V_O near the a-HfO2/a-SiO2 interface, 2.7 Å into the amorphous HfO2 from interface 1 | HSE (remark: one site in one model; shallow levels aren't counted; includes a wider rearrangement of the stack; a lower structure may be missing) | equilibrium charge state for E_F = E_VBM of a-HfO2 2 e | equilibrium charge state at E_F = E_C in a-HfO2 0.00 e
an O vacancy with added H near the interface of amorphous HfO2 on amorphous Al2O3, 0.9 Å into the amorphous HfO2 from interface 1 | TASK (remark: one site in one model; shallow levels aren't counted; the passivant doesn't stay bonded at the defect; includes a wider rearrangement of the stack; its depth differs with its charge) | equilibrium charge state for E_F = E_VBM of a-HfO2 3 e | equilibrium charge state at E_F = E_C in a-HfO2 -1 e